First-principles data

When a (111)-oriented Sr2Pd2Ge surface in Fdd2 (SrPd-terminated, with Sr beneath and, on the other side, Sr-terminated, with Ge beneath) is calculated with r2SCAN, the average surface energy of the two slab faces is 0.77 J/m2 and the average isotropic surface stress (positive = tensile) is 1.2 N/m. We ran r2SCAN with HSE06 band edges on v_Si in sillenite-type Bi12SiO20 (remark: further charges may be stable) and found that its number of unpaired electrons in the +2 charge state is 0.00, its number of unpaired electrons in the +1 charge state is 1 and its number of unpaired electrons in the -4 charge state is 0.00. We ran r2SCAN on the (10-11) surface of ScRe2 in P63/mmc (ending in half a plane of Re over ScRe) and found that its E_surf is 2.84 J/m2. We ran r2SCAN with HSE06 band edges on N_O in tetragonal PbTeO3 (position 4a, x/a = 0.06, y/b = 0.88, z/c = 0.95) and found that its (3+/2+) triple donor level above the valence band is 0.69 eV and its (3+/2+) triple donor level below the conduction band is 3.13 eV.